First-principles data

gaseous BMe(OEt), name: ethoxo(methyl)boron; ωB97X-D3(BJ); zero-point vibrational energy: 3.007 eV
gaseous Co(NH2)(chd)⁻, quartet, anion of: amido(1,3-cyclohexadiene)cobalt; ωB97X-D3(BJ) (remark: a ground state's spin is unsure); zero-point vibrational energy: 3.931 eV
gaseous SnHCl⁻, doublet, anion of: chlorohydridotin; ωB97X-D3(BJ); zero-point vibrational energy: 0.151 eV
gaseous Ru(NH3)⁺, quartet, cation of: ammineruthenium; ωB97X-D3(BJ); zero-point vibrational energy: 1.052 eV; smallest harmonic wavenumber: 380 1/cm; harmonic wavenumber of the highest-frequency mode: 3565 1/cm